Computed values

We ran r2SCAN+rVV10 on neutral B in an interstitial position (B_i) in Mn3AuN (space group Pm-3m) (35-atom cell) (remark: not the ground state) and found that its electronic DOS in a window of about ±0.4 eV centered on the Fermi energy is 0.280 states/eV per atom, its spin polarization ratio near the Fermi energy is -24.91 %, its total spin moment per cell is 74.71 μ_B and its highest spin moment of any atom is 3.491 μ_B. When a Ta-on-Nb substitution (Ta_Nb) in YNb2Pd9 (space group P4/mmm) (1 in 8) is calculated with rMS-RPBEl, the electronic DOS in a window of about ±0.4 eV centered on the Fermi energy is 0.860 states/eV per atom.